First-principles data

When Al6PAs5 (Pm, #6) is calculated with WC, the hole eff. mass (directional harmonic avg.) is 0.250 mₑ. We ran DFT-LDA on BiSb3S3Te3 (Cm, #8) and found that its hole eff. mass (directional harmonic avg.) is 0.430 mₑ. When ordered GaSe0.25S0.75 (Cm, #8) is calculated with r2SCAN+rVV10, the hole eff. mass (directional harmonic avg.) is 0.411 mₑ. When LiNbO3 (C2/m) is calculated with revPBE, the hole eff. mass (directional harmonic avg.) is 1.721 mₑ. When ordered Ba0.5Sr0.5F2 (R-3m, #166) is calculated with DFT-LDA (remark: doubtful), the hole eff. mass (directional harmonic avg.) is 4.553 mₑ. When ordered Ga0.5Al0.5Sb0.5As0.5 (I2_12_12_1, #24) is calculated with optB88-vdW, the hole eff. mass (directional harmonic avg.) is 0.095 mₑ and the mixing enthalpy with respect to P-4m2 GaAlAs2 and P-4m2 GaAlSb2 is 15.31 meV per atom. We ran DFT (PBEsol) on B6AsP2Sb3 (P31m) (remark: doubtful: the gap is so narrow that the bands may be inverted) and found that its hole eff. mass (directional harmonic avg.) is 0.340 mₑ. We ran revPBE+D3(BJ) on an ultrathin sheet of Mg4H2O5 (P-3m1, #164) (2 layers) and found that its hole eff. mass (directional harmonic avg.) is 0.795 mₑ. When TlInS2 (I222, #23) is calculated with DFT (r2SCAN), the hole eff. mass (directional harmonic avg.) is 0.554 mₑ. When B6P5N (P31m, #157) is calculated with DFT (PBEsol), the hole eff. mass (directional harmonic avg.) is 0.384 mₑ, the G_Hill is 177.1 GPa, the aggregate Young's modulus Y (VRH) is 405.5 GPa, the highest phonon frequency at q = 0 for the cell used in the calculation is 870.5 cm⁻¹, the mixing enthalpy with respect to P63mc BN and P63mc BP is 167.8 meV per atom and the polycrystalline Poisson's ratio ν (Hill average) is 0.145. When Sn4SeSO6 (R3m) is calculated with DFT (r2SCAN) (remark: doubtful), the hole eff. mass (directional harmonic avg.) is 1.593 mₑ. We ran DFT (PBEsol) on Ta2O5 (Pbam, #55) (remark: doubtful) and found that its hole eff. mass (directional harmonic avg.) is 5.186 mₑ. When Cs2Rb3KBr6 (Cmmm, #65) is calculated with DFT (r2SCAN) (remark: doubtful), the hole eff. mass (directional harmonic avg.) is 1.293 mₑ. When a sheet of AlCl3 (C2/m) (2 layers) is calculated with PBE+D3(BJ), the hole eff. mass (directional harmonic avg.) is 1.853 mₑ. We ran r2SCAN+D3(BJ) on an ultrathin sheet of ordered In0.5Ga0.5Se (P3m1, #156) (1 layer) and found that its hole eff. mass (directional harmonic avg.) is 3.104 mₑ. We ran DFT-LDA on Rb2TeBrCl5 (I4mm, #107) and found that its hole eff. mass (directional harmonic avg.) is 1.315 mₑ and its highest phonon frequency at q = 0 for the cell used in the calculation is 286.9 cm⁻¹.